Computed values

rVV10 run on InSiTe3 [P-31m, #162], ε = -2.4% along [1-100], all other strain components zero finished: lowest zone-center optical phonon frequency (negative if imaginary) = 26.40 cm-1
PBEsol run on ordered TaMo0.5W2.5 [P-4m2, #115] finished: lowest zone-center optical phonon frequency (negative if imaginary) = 123.3 cm-1, basal-plane ρ_e-ph at 300 K = 5.179 μΩ cm, ρ_c (phonon-limited, 300 K) = 4.977 μΩ cm, e-ph coupling constant = 0.224, electronic MFP λ_e (T = 300 K) = 19.77 nm
Stillinger-Weber (force field) run on ZnSe [R3m, #160], (0001) plane strained biaxially by -2% finished: lowest zone-center optical phonon frequency (negative if imaginary) = 53.95 cm-1
PBEsol run on ordered SnS0.25Se0.25Te0.5 [R3m, #160], lattice fixed to that of Pb4SSeTe2 finished: lowest zone-center optical phonon frequency (negative if imaginary) = -26.47 cm-1
PBEsol run on MoIr3 [P63/mmc], +1.5% biaxial strain in the (0001) plane finished: lowest zone-center optical phonon frequency (negative if imaginary) = 97.10 cm-1
SevenNet-l3i5 (machine-learned potential) run on NiPd5 [P-62m, #189] finished: lowest zone-center optical phonon frequency (negative if imaginary) = 87.59 cm-1
HSE06 run on TaZrCGe [P-6m2] finished: lowest zone-center optical phonon frequency (negative if imaginary) = 82.29 cm-1
PET-OMAD-S (machine-learned potential) run on Li6YLuP4 [C2/m], on the lattice of Li6YLuAs4 finished: lowest zone-center optical phonon frequency (negative if imaginary) = 79.68 cm-1
PBEsol run on IrPt [P4/nmm, #129], lattice fixed to that of FePt finished: lowest zone-center optical phonon frequency (negative if imaginary) = 116.8 cm-1
HSE06 run on Hf2CSb [P63/mmc, #194] finished: lowest zone-center optical phonon frequency (negative if imaginary) = 60.62 cm-1
PET-MAD-S 1.6 (machine-learned potential) run on ScNb2Si2 [P4/mbm, #127] finished: lowest zone-center optical phonon frequency (negative if imaginary) = 164.9 cm-1
LDA run on PtSi [P4/nmm, #129] finished: lowest zone-center optical phonon frequency (negative if imaginary) = 100.1 cm-1
r2SCAN run on TiRuFeGe [F-43m, #216], uniaxial strain ∥ [001]: -1.5% finished: lowest zone-center optical phonon frequency (negative if imaginary) = 225.0 cm-1
PBEsol run on ordered Cd0.75Zn0.25Pt [I4/mmm, #139] finished: lowest zone-center optical phonon frequency (negative if imaginary) = 70.54 cm-1
HSE06 run on YScRuAg [P4mm, #99] finished: lowest zone-center optical phonon frequency (negative if imaginary) = 91.43 cm-1
PBEsol run on Y3Sc3CuSi2 [P-62m, #189] finished: lowest zone-center optical phonon frequency (negative if imaginary) = 102.7 cm-1